[B3LYP-D4/C-PCM] fourth transition state in the aqueous cleavage of the W-O bond of WO2(OH)-OWO2OH (a cluster model of WO3) by H2O2 (keeping its O-O bond), 3 further explicit waters, etchant at 1 mol/L, a path on which the metal first binds the new group; at this point: H transfer: W–O distance to the leaving group = 2.330 Å, modulus of the imaginary frequency ωi = 436 cm^-1
[B3LYP-D4/C-PCM] the third transition state in the aqueous cleavage of the W-O bond of WO2(OH)-OWO2OH (a cluster model of WO3) by H3PO4, 1 further explicit water, etchant at 1 mol/L, a path on which the metal first binds the new group; at this point: W-O breaks: W–O distance to the leaving group = 3.156 Å, modulus of the imaginary frequency ωi = 60 cm^-1